Simulation summary

TaTiW<sub>2</sub> (Pm-3m) was studied in DFT (PBEsol), where its density of states within about 0.4 eV of the Fermi level equals 1.141 states/eV per atom and its energy relative to the Fm-3m order equals 10.13 meV/atom. Experimentally, In (I4/mmm) has a band gap of 0 eV (a metal, no gap). In (indium) (R-3m) was studied in HSEsol, where its calculated band gap equals 0.00 eV. BaMn<sub>2</sub>PAs (I4mm) was studied in rMS-RPBEl (remark: doubtful: it includes the strain energy of another functional's geometry), where its formation energy equals -0.64 eV/atom. L21 Co<sub>2</sub>FeAl (+0.8% biaxial strain in the (110) plane) was studied in HSE06 hybrid DFT, where its calculated band gap equals 0.00 eV.